First-principles data

Formula	Space group	System	Functional	Atomic volume [Å^3/atom]
ZrSnSe2S2	Pmn21, No. 31	-	r2SCAN+rVV10	25.0
SrV0.75Ge0.25O3	Pm-3m, No. 221	random substitutional alloy	r2SCAN+U	11.4
Co2Fe0.5Hf0.5Al	Fm-3m	random alloy	r2SCAN	12.5
MgWO3(TeO3)	R3, No. 146	-	r2SCAN+rVV10	13.8